Formula; Space group; Functional; Remark; Lowest ω_opt(Γ) (< 0 if imaginary) [1/cm]
Zr3PtGa5; P-62m; MACE-MPA-0 (machine-learned potential); -; 76.95
Rb2CaSn2Se4; C2/m; PET-OMat-S (machine-learned potential); -; 22.49
RbInI4O12; C2; MACE-MPA-0 (machine-learned potential); -; 41.31
FeCo2Ni9; P4/mmm; SevenNet-0 (machine-learned potential); -; 95.44
Na2TcFCl5; I4mm; DFT-PBEsol; -; -67.84
Zr3Ir2RhGa3; P-62m; PET-MAD-S 1.6 (machine-learned potential); doubtful: it relaxed to a cell whose proportions differ from the given one's by over 8%; 111.7
In2ZrC; P6_3/mmc; DFT-PBEsol; -; 35.82
FeCo2Ga; P4/mmm; DFT-PBEsol; -; 126.8